formula, space group, system, expt., method, remark, result
LaErCu2Si2, "P-3m1, #164", -, -, GGA-PBEsol, -, volumetric mass density 7.079 g/cm3; nearest-neighbor distance averaged over all atoms 2.615 Å; cell parameter a 4.151 Å; c-axis lattice parameter 7.694 Å; avg. NN distance at the Er site (12 neighbors) 2.969 Å
ScNi4In, "F-43m, #216", -, a = 6.872 Å (MgCu4Sn type), GGA-PBEsol, -, volumetric mass density 8.310 g/cm3; nearest-neighbor distance averaged over all atoms 2.540 Å; cell parameter a 6.807 Å; avg. NN distance at the Sc site (16 neighbors) 2.854 Å
TiCo4Ni3, I4/mmm, at 9 GPa, -, GGA-PBEsol, -, density of states within about 0.2 eV of the Fermi energy 1.327 states/eV per atom; spin polarisation in the vicinity of the Fermi level -71.86 %; largest atomic spin magnetic moment 1.127 μ_B
Sc6CSb, "R-3, #148", -, -, MACE-MPA-0 (machine-learned potential), doubtful, G_VRH 35.25 GPa; E_Hill 89.90 GPa; elastic stiffness coefficient c11 111.2 GPa; elastic stiffness coefficient c12 54.99 GPa; elastic stiffness coefficient c13 33.70 GPa; elastic stiffness coefficient c33 132.4 GPa